the gas-phase dissociative ionization e⁻ + Se(OH)(OtBu) → Se(OH) + OtBu⁺ (rearranged) + 2 e⁻ was studied in r2SCAN-D4//ωB97X-D3(BJ) (remark: not checked against measurements), where its reaction threshold energy from thermochemistry at 0 K equals 8.30 eV.

the gas-phase ion-pair formation e⁻ + La(iPr-fmd)3 → La(iPr-fmd)2⁺ + iPr-fmd⁻ + e⁻ (iPr-fmd: N,N'-diisopropylformamidinato) was studied in B2GP-PLYP-D3(BJ)//ωB97X-D3(BJ) (remark: not checked against measurements), where its reaction threshold energy from thermochemistry at 0 K equals 7.15 eV.

the gas-phase ion-pair formation e⁻ + BMe2(CH2Ph) → BMe(CH2Ph)⁺ (rearranged) + CH3⁻ + e⁻ was studied in PBE0-D3(BJ)//ωB97X-D3(BJ) (remark: not checked against measurements), where its reaction threshold energy from thermochemistry at 0 K equals 10.02 eV.

Within PBE0-D3(BJ)//ωB97X-D3(BJ), the gas-phase dissociative electron attachment e⁻ + LaH(OiPr)2 → LaH(OiPr)⁻ + OiPr (remark: not checked against measurements) is found to have a reaction threshold energy from thermochemistry at 0 K of 4.07 eV.